First-principles data

| Formula | Space group | System | Method | Remark | Result |
|---|---|---|---|---|---|
| gamma-Ge<sub>3</sub>N<sub>4</sub> | Fd-3m, No. 227 | - | PBEsol+D3 | doubtful | harmonic mean of the directional hole effective masses 0.922 m₀ |
| HfZrN<sub>2</sub> | P-6m2, No. 187 | (11-20) in-plane biaxial strain of +3%, no out-of-plane cell relaxation | DFT (PBE) | - | calculated E<sub>g</sub> 0.00 eV |
| In<sub>2</sub>SeS | P-6m2, No. 187 | - | PET-MAD-S 1.6+D3(BJ) (machine-learned potential) | - | arithmetic mean of the Voigt and Reuss shear moduli 16.14 GPa; aggregate Young's modulus Y (VRH) 41.25 GPa; elastic modulus C<sub>11</sub> 73.18 GPa; elastic modulus C<sub>12</sub> 26.31 GPa; elastic modulus C<sub>13</sub> 12.92 GPa; elastic modulus C<sub>33</sub> 42.72 GPa |
| TiPdNi<sub>2</sub>Ge<sub>4</sub> | Pm, No. 6 | - | DFT (PBEsol) | - | average DOS within approximately ±0.2 eV of the Fermi level 0.645 states/eV per atom |